DFT results

compound & space group & case & method & remark & IP [eV] \\
\hline
monoclinic cadmium mercury sulfide CdHg2S3 & Cc & (010)-oriented surface, 18.6 Å slab & DFT-r2SCAN & - & 5.84 \\
orthorhombic potassium gold silver oxide K2AuAgO4 & Amm2 & (010)-oriented surface, 6.4 Å slab & r²SCAN+D3(BJ)-ATM & - & 4.07 \\
In5Cl3I2 & C2/m & (100) surface, 19.0 Å film & HSE03 & - & 5.40 \\
BiSb2GaTe6 & Cm & sheet, 3 layers & HSE06+D3 & - & 5.06 \\
Cs2PdS2 & Immm & (010) surface, 7.4 Å film & DFT-r2SCAN & - & 3.55 \\
rhombohedral lead cadmium tin telluride Pb2CdSnTe4 & R3m & (11-20)-oriented surface, 11.2 Å slab & DFT-PBEsol & - & 4.64 \\
monoclinic barium silver bismuth selenide BaAgBiSe3 & P21/m & (010)-oriented surface, 8.5 Å slab & SCAN+rVV10 & - & 4.97 \\
CuSiAsS & R3m & (11-20) surface, 7.5 Å film & DFT-HSE06 & - & 5.79 \\
tetragonal platinum telluride PtTe & P42/mmc & (101)-oriented surface, 10.2 Å slab & HISS & - & 5.56 \\
trigonal In2GeSTe2 & P3m1 & (11-20)-oriented surface, 4.1 Å slab & DFT-PBEsol & - & 5.00 \\
monoclinic titanium mercury bromide Ti2HgBr4 & C2/m & (010)-oriented surface, 8.6 Å slab & DFT-r2SCAN & - & 4.36 \\
CsTeSe3 & P21/c & (001) surface, 6.5 Å film & DFT-r2SCAN & - & 3.86 \\
hexagonal cadmium tin sulfide CdSnS2 & P63mc & (11-20)-oriented surface, 6.0 Å slab & DFT-PBEsol & - & 5.14 \\
AsSeCl & P21/m & sheet, 1 layer & HSEsol & - & 6.51 \\
monoclinic Si & P21/m & (110)-oriented surface, film thickness: 9.7 Å, termination: H & DFT-PBEsol & - & 4.72 \\
GaAlS3 & Cmc21 & sheet, 2 layers & DFT (LDA) & - & 6.76 \\
VNICl3 & - & S substituting for Cl (site 3 of 3) in a sheet, 5.56% S & optPBE-vdW & doubtful & 6.71 \\
rhombohedral lithium zinc nitride Li4ZnN2 & R-3m & (11-20)-oriented surface, 7.2 Å slab & DFT-r2SCAN & - & 3.96 \\
rhombohedral silver tin chloride AgSnCl3 & R-3 & (0001)-oriented surface, 12.0 Å slab & DFT-r2SCAN & - & 6.92 \\
monoclinic TiRb2Br4I2 & C2/m & (001)-oriented surface, 12.4 Å slab & DFT (LDA) & - & 6.03 \\
tetragonal CsMgBi intermetallic & P4/nmm & (100)-oriented surface, 7.5 Å slab & TM & - & 3.24 \\
tetragonal ordered Cd0.5Hg0.5S & I-42d & (110)-oriented surface, 8.3 Å slab & r²SCAN+SOC & - & 5.98 \\
CdSnAsSb & Cc & (010) surface, 13.4 Å film & HLE16 & - & 5.98 \\
trigonal hafnium tin sulfide HfSn2S6 & P-31m & two-dimensional crystal, thickness of 2 layers & HISS & - & 7.88 \\
YNbIr2Sb2 & Pmn21 & (010) surface, 9.0 Å film & rVV10 & - & 3.77 \\
tetragonal ordered Ge0.8Si0.2 & I41/amd & (101)-oriented surface, film thickness: 11.8 Å, termination: H & DFT-HSE06 & - & 4.68 \\
tetragonal sodium thallium niobium oxide Na2TlNbO4 & I-42m & (100)-oriented surface, 8.8 Å slab & DFT-HSE06 & - & 6.81 \\
rhombohedral Pb3Mg2S3Se2 & R-3m & (11-20)-oriented surface, 6.0 Å slab & EV93 & - & 4.12 \\
rhombohedral CsIF6 & R-3 & (11-20)-oriented surface, 4.1 Å slab & r²SCAN+SOC & - & 7.47 \\
monoclinic ordered Cs0.5Rb0.5BiS2 & C2 & (100)-oriented surface, 15.7 Å slab & mBEEF & - & 4.83 \\
monoclinic magnesium vanadium oxide MgV2O6 & C2/c & (001)-oriented surface, 5.4 Å slab & PBEsol+U & - & 7.16 \\
hexagonal strontium oxide SrO & P63/mmc & (10-11)-oriented surface, 11.9 Å slab & DFT-r2SCAN & - & 4.58 \\